Computed values

PBEsol run on ordered Sn0.4Ge0.6 [Cm], neutral Ge vacancy (V_Ge) (next to 3 Ge and 1 Sn), 30-atom supercell, Sn-rich conditions (remark: doubtful: a label or description may not fit the structure that was computed) finished: formation energy = 1.00 eV
r²SCAN+rVV10 run on CaRuGa2 [R-3m], neutral Ru vacancy (V_Ru), 32-atom supercell, referenced to the pure elements finished: formation energy = 0.78 eV
PBEsol run on Sc5Si2Sb [Fmmm], neutral Sb vacancy, 32-atom cell, from the pure elements finished: formation energy = 4.26 eV
MACE-MPA-0 (machine-learned potential) run on Ta2V3Mo [R-3m], neutral N interstitial (N_i), 24-atom supercell, referenced to the pure elements (remark: doubtful) finished: formation energy = -1.40 eV
PBEsol run on RbScSe2O6 [P63mc], neutral O vacancy (3-fold site), 40-atom cell, from the pure elements finished: formation energy = 2.98 eV
r2SCAN run on Ni3Cu4 [I4/mmm], neutral Ni-on-Cu antisite (Ni_Cu) (site 1 of 2), 35-atom supercell, Ni-rich conditions finished: formation energy = 0.15 eV
PBEsol run on WMo8 [I4/mmm], neutral Mo vacancy (next to 6 Mo and 2 W), 27-atom cell, W-rich (remark: doubtful) finished: formation energy = 3.25 eV
HSE06 run on Na5GaGe2 [P21/m], neutral Ge vacancy (7-fold site), 32-atom cell, from the pure elements (remark: doubtful: it includes the strain energy of another functional's geometry) finished: formation energy = 1.49 eV